crystal	symmetry	system	method	formation energy of interstitial H⁺ at the valence-band top [eV]
Ge3SnTe4	R3m, No. 160	interstitial hydrogen atom	r2SCAN+rVV10, against HSE06's band edges	1.74